Crystal; Space group; Functional; Bulk modulus [GPa]
LiZn2InO4; I-42m; GGA-PBEsol; 103
BeCd2S2Se; I-4m2; r²SCAN; 67
ordered CdSe0.8Te0.2; I4/mmm; GGA-PBEsol; 67
Ca5Sb2OTe; P4/mmm; GGA-PBEsol; 49